Calculated properties

formula, system, method, remark, result
amorphous In-Ga oxide (In:Ga = 3:1), "In atom (bonded to 5 O and 1 H; to 5 O without the defect; 1.96 Å from the defect) at an O vacancy holding one H (charge +1; as H on metal; the missing O was bonded to 3 In and 1 Ga; nearest metals Ga at 2.0 Å, In at 2.1 Å, In at 2.2 Å, In at 2.4 Å and In at 3.6 Å)", HSE06 on r²SCAN geometries, "such values missed their lab check, which had only other elements; a learned potential made the glass; the sign means little, as η is near 1", quadrupole coupling C_Q of ¹¹⁵In 227 MHz
non-crystalline In-Zn oxide of metal composition In:Zn = 5:1, "In atom (bonded to 5 O; 2.88 Å from the defect) at an O vacancy holding two H (charge 0; as two H on metals; the missing O was bonded to 3 In; nearest metals In at 1.8 Å, In at 2.3 Å, In at 2.4 Å, In at 3.1 Å and In at 3.3 Å)", DFT-r2SCAN, "such values missed their lab check, which had only other elements; a learned potential made the glass", quadrupole coupling C_Q of ¹¹⁵In -249 MHz; field-gradient asymmetry η 0.75
non-crystalline In-Ga oxide of metal composition In:Ga = 2:1, "In atom (bonded to 6 O at 2.13 to 2.48 Å), defect-free, quenched sample 6", r²SCAN with semicore states, "such values missed their lab check, which had only other elements; a learned potential made the glass", quadrupole coupling C_Q of ¹¹⁵In 266 MHz
amorphous In-Zn oxide (In:Zn = 1:2), "In atom (bonded to 6 O; to 5 O without the defect; 2.88 Å from the defect) at interstitial H (charge +1; as a hydroxyl; nearest metals Zn at 2.5 Å, Zn at 2.5 Å, Zn at 2.7 Å, Zn at 2.7 Å and In at 2.8 Å)", HSE06 on r²SCAN geometries, "such values missed their lab check, which had only other elements; a learned potential made the glass", quadrupole coupling C_Q of ¹¹⁵In 276 MHz
non-crystalline In-Zn oxide of metal composition In:Zn = 1:1, "In atom (bonded to 6 O; 2.73 Å from the defect) at an O vacancy with one H 2.2 Å away (charge -1; as H on metal; the missing O was bonded to 2 In and 1 Zn; the metals nearest to the vacant site are In at 1.6 Å, In at 1.8 Å, Zn at 2.3 Å, In at 3.2 Å and In at 3.3 Å)", DFT-r2SCAN, "such values missed their lab check, which had only other elements; a learned potential made the glass; the structure isn't a minimum in HSE06; it may ionize in a larger cell; metals trap two of the electrons, and in HSE06 such forms are almost never as stable as charge +1", quadrupole coupling C_Q of ¹¹⁵In 101 MHz; field-gradient asymmetry η 0.71
non-crystalline In-Ga oxide of metal composition In:Ga = 1:1, "In atom (bonded to 5 O; to 6 O without the defect; 2.59 Å from the defect) at an O vacancy (charge 0; the missing O was bonded to 3 In and 1 Ga; nearest metals Ga at 1.6 Å, In at 2.1 Å, In at 2.6 Å, In at 2.6 Å and Ga at 3.6 Å)", HSE06 on r²SCAN geometries, "such values missed their lab check, which had only other elements; a learned potential made the glass", quadrupole coupling C_Q of ¹¹⁵In 209 MHz
amorphous In-Ga-Zn oxide (In:Ga:Zn = 5:1:3), "In atom (bonded to 6 O; 3.67 Å from the defect) at an O vacancy (charge 0; the missing O was bonded to 1 In, 1 Ga and 1 Zn; nearest metals Ga at 1.4 Å, Zn at 1.6 Å, In at 2.1 Å, Zn at 3.3 Å and Zn at 3.4 Å)", LAK on r²SCAN geometries, "such values missed their lab check, which had only other elements; a learned potential made the glass", quadrupole coupling C_Q of ¹¹⁵In -136 MHz
In2O3 with an amorphous structure, "In atom (bonded to 6 O; to 5 O without the defect; 2.83 Å from the defect) at interstitial H (charge -1; as a hydroxyl; nearest metals In at 2.5 Å, In at 2.6 Å, In at 2.8 Å, In at 2.8 Å and In at 3.0 Å)", LAK on r²SCAN geometries, "such values missed their lab check, which had only other elements; a learned potential made the glass; it may ionize in a larger cell; metals trap two of the electrons, and in HSE06 such forms are almost never as stable as charge +1; includes a lasting rearrangement of the glass", quadrupole coupling C_Q of ¹¹⁵In 307 MHz
non-crystalline In–Ga–Zn oxide with [In]:[Ga]:[Zn] = 4:1:1, "In atom (bonded to 5 O; to 4 O without the defect; 3.72 Å from the defect) at an O vacancy (charge +2; the missing O was bonded to 2 In and 1 Ga; nearest metals In at 2.0 Å, Ga at 2.1 Å, In at 2.7 Å, Zn at 3.1 Å and Ga at 3.1 Å)", LAK on r²SCAN geometries, "such values missed their lab check, which had only other elements; a learned potential made the glass", quadrupole coupling C_Q of ¹¹⁵In -234 MHz
amorphous In-Ga oxide (In:Ga = 1:2), "In atom (bonded to 5 O; 2.87 Å from the defect) at interstitial H (charge +1; as a hydroxyl; nearest metals Ga at 2.5 Å, In at 2.6 Å, Ga at 2.6 Å, In at 2.7 Å and In at 2.9 Å)", HSE06 on r²SCAN geometries, "such values missed their lab check, which had only other elements; a learned potential made the glass", quadrupole coupling C_Q of ¹¹⁵In 231 MHz
non-crystalline In–Ga–Zn oxide with [In]:[Ga]:[Zn] = 2:1:3, "In atom (bonded to 5 O; 2.76 Å from the defect) at interstitial H (charge -1; as a hydroxyl; nearest metals Zn at 2.6 Å, Zn at 2.6 Å, In at 2.6 Å, In at 2.8 Å and In at 2.8 Å)", LAK on r²SCAN geometries, "such values missed their lab check, which had only other elements; a learned potential made the glass; it may ionize in a larger cell; metals trap two of the electrons, and in HSE06 such forms are almost never as stable as charge +1; includes a lasting rearrangement of the glass", quadrupole coupling C_Q of ¹¹⁵In -172 MHz
non-crystalline In–Ga–Zn oxide with [In]:[Ga]:[Zn] = 3:1:1, "In atom (bonded to 6 O; to 5 O without the defect; 2.77 Å from the defect) at interstitial H (charge -1; as a hydroxyl; nearest metals Ga at 2.6 Å, Ga at 2.7 Å, In at 2.7 Å, In at 2.8 Å and In at 3.2 Å)", HSE06 on r²SCAN geometries, "such values missed their lab check, which had only other elements; a learned potential made the glass; metals trap two of the electrons, and in HSE06 such forms are almost never as stable as charge +1; the sign means little, as η is near 1", quadrupole coupling C_Q of ¹¹⁵In -162 MHz